Calculated properties

Within MN15-L, delta-CW (under uniaxial strain of +1.2% in the [11̄00] direction) is found to have an electronic DOS in a window of about ±0.2 eV centered on the Fermi energy of 0.131 states/eV per atom.